First-principles data

[HSE06 ΔSCF on r2SCAN geometries] non-crystalline InGaZnO4 formed by cooling at 3 kelvin per picosecond, O atom (neighbours Ga at 1.81 Å (which has 4 O), Zn at 1.94 Å (5 O), Zn at 1.99 Å (3 O); 2.85 Å from the defect) at an O vacancy (charge 0; the missing O was bonded to 1 In, 1 Ga and 1 Zn; nearest metals In at 1.7 Å, Zn at 2.0 Å, Ga at 2.1 Å, Zn at 2.8 Å and Ga at 3.1 Å) (remark: not checked against measurements; a learned potential made the glass; it may ionize in a larger cell): O 1s core-level binding energy shift relative to the O average in the defect-free film = -0.65 eV
[r2SCAN ΔSCF on r2SCAN+rVV10 geometries] amorphous SiO2 with 4.1 OH per nm², O atom (in a molecule with no bond to the surface; bonded to C; accepting 2 H bonds from O) of intact adsorbed acetylacetone (enol), coverage 0.69 per nm² (remark: not checked against measurements; one small patch, and a learned potential made the glass; the surface is metastable, as it has a lower form): O 1s binding energy minus that of O bonded to C in gaseous acetylacetone = 0.42 eV, initial-state part of the O 1s shift (relative to O bonded to C in gaseous Hacac) = 1.19 eV, final-state (screening) part of the O 1s shift (relative to O bonded to C in gaseous Hacac) = -0.77 eV